First-principles data

BaCdIn3 in I-4m2, -1% uniaxial strain along [100] / HSE06 hybrid DFT / mean density of states in a window of roughly ±0.2 eV centred on EF: 0.260 states/eV per atom / energy relative to the unstrained structure: 0.579 meV atom⁻¹ / applied uniaxial stress (σ > 0 for tension): -0.636 GPa
NiAl4Pb in P4/mmm / DFT (PBEsol) / mean density of states in a window of roughly ±0.2 eV centred on EF: 0.429 states/eV per atom / Hill shear modulus: 15.16 GPa / isotropic Young's modulus in the Voigt–Reuss–Hill (VRH) scheme: 42.01 GPa / single-crystal elastic constant C11: 139.1 GPa / single-crystal elastic constant C12: 49.04 GPa / single-crystal elastic constant C13: 55.96 GPa
ScPdGa in Cmcm / SCAN / mean density of states in a window of roughly ±0.2 eV centred on EF: 0.374 states/eV per atom
LaIrCuZn in R3m / HSE06 hybrid DFT / mean density of states in a window of roughly ±0.2 eV centred on EF: 0.407 states/eV per atom / Fermi velocity averaged over the Fermi surface: 5.016 10⁵ m/s
Ta2P3 in P-6m2, lattice fixed to that of Mo2P3 / mBEEF / mean density of states in a window of roughly ±0.2 eV centred on EF: 0.591 states/eV per atom
Ru3Al5 in P-6m2 / WC (remark: doubtful) / mean density of states in a window of roughly ±0.2 eV centred on EF: 0.499 states/eV per atom
TlPd5As in P4/mmm, lattice fixed to that of CdPd5As / SCAN / mean density of states in a window of roughly ±0.2 eV centred on EF: 0.141 states/eV per atom
LaCu2Pt3 in Cmmm / r²SCAN+SOC / mean density of states in a window of roughly ±0.2 eV centred on EF: 0.459 states/eV per atom
TaZr2W2Mo in Amm2 / DFT (PBEsol) / mean density of states in a window of roughly ±0.2 eV centred on EF: 1.050 states/eV per atom / Hill shear modulus: 52.40 GPa / isotropic Young's modulus in the Voigt–Reuss–Hill (VRH) scheme: 143.7 GPa / unscreened plasma energy averaged over polarisation directions: 6.054 eV / mean ρ0 × λ over crystal directions: 6.837 10⁻¹⁶ Ω m² / ν_VRH: 0.371
In3Te4 in R-3m, -0.5% isotropic strain within the (0001) plane / HSE06+D3(BJ) / mean density of states in a window of roughly ±0.2 eV centred on EF: 0.175 states/eV per atom / energy relative to the unstrained structure: 0.449 meV atom⁻¹ / mean biaxial stress (tension positive): -0.492 GPa
Nb3B2 in P4/mbm, on the lattice of V3B2 / r²SCAN+D3(BJ)+SOC / mean density of states in a window of roughly ±0.2 eV centred on EF: 0.218 states/eV per atom
Au5In in P-62m / TM / mean density of states in a window of roughly ±0.2 eV centred on EF: 0.302 states/eV per atom
K2LaRuO6 in Fm-3m / r²SCAN+rVV10 / mean density of states in a window of roughly ±0.2 eV centred on EF: 0.479 states/eV per atom
Sr3GaO in Pm-3m / HSEsol / mean density of states in a window of roughly ±0.2 eV centred on EF: 0.463 states/eV per atom
TaTiRu3 in Cmcm / MS-PBEl / mean density of states in a window of roughly ±0.2 eV centred on EF: 0.416 states/eV per atom
IrAg2CuAl4 in P3m1, -0.8% strain applied along the [11-20] axis / r2SCAN meta-GGA / mean density of states in a window of roughly ±0.2 eV centred on EF: 0.221 states/eV per atom / energy relative to the unstrained structure: 0.406 meV atom⁻¹ / applied uniaxial stress (σ > 0 for tension): -1.078 GPa
EuC2 (europium dicarbide) in I4/mmm, +1% isotropic strain within the (001) plane / r2SCAN meta-GGA (remark: doubtful: the average over energy may be far from the value at the Fermi level itself, and can even change the other way) / mean density of states in a window of roughly ±0.2 eV centred on EF: 1.590 states/eV per atom / Fermi velocity averaged over the Fermi surface: 0.759 10⁵ m/s / spin polarization P close to the Fermi level: 93.69 %
Ge3C in R3m, -2.25% [11-20] uniaxial strain, lateral dimensions fixed / DFT (PBEsol) (remark: doubtful: the average over energy may be far from the value at the Fermi level itself, and can even change the other way) / mean density of states in a window of roughly ±0.2 eV centred on EF: 0.187 states/eV per atom
Cr4Ru in I4/m, (001)-plane biaxial strain: +2%, cell clamped out of plane / HSE06 hybrid DFT / mean density of states in a window of roughly ±0.2 eV centred on EF: 0.763 states/eV per atom / energy relative to the unstrained structure: 19.88 meV atom⁻¹ / mean biaxial stress (tension positive): 12.74 GPa
VPt2S3Se3 in P3m1 / rVV10 / mean density of states in a window of roughly ±0.2 eV centred on EF: 0.318 states/eV per atom / spin polarization P close to the Fermi level: 68.98 % / Hill shear modulus: 26.09 GPa / isotropic Young's modulus in the Voigt–Reuss–Hill (VRH) scheme: 66.58 GPa / single-crystal elastic constant C11: 139.3 GPa / single-crystal elastic constant C12: 54.88 GPa
LaAu2Pt3 in Cmmm / vdW-DF2 / mean density of states in a window of roughly ±0.2 eV centred on EF: 0.466 states/eV per atom
LaCd2 in P6/mmm / DFT (PBEsol) / mean density of states in a window of roughly ±0.2 eV centred on EF: 0.670 states/eV per atom / Fermi velocity averaged over the Fermi surface: 5.080 10⁵ m/s / unscreened plasma energy averaged over polarisation directions: 4.543 eV / basal-plane Drude plasma energy ħω_p: 3.640 eV / ωp ∥ c: 5.952 eV / mean ρ0 × λ over crystal directions: 12.95 10⁻¹⁶ Ω m²
Mo8NbW in P-1, lattice fixed to that of Mo8CrW / r2SCAN meta-GGA / mean density of states in a window of roughly ±0.2 eV centred on EF: 0.493 states/eV per atom
antiperovskite Mn3HgN in Pm-3m / LDA (VWN) (remark: not the ground state) / mean density of states in a window of roughly ±0.2 eV centred on EF: 0.866 states/eV per atom / spin polarization P close to the Fermi level: -37.60 % / maximum spin magnetic moment on a single atom: 2.908 μB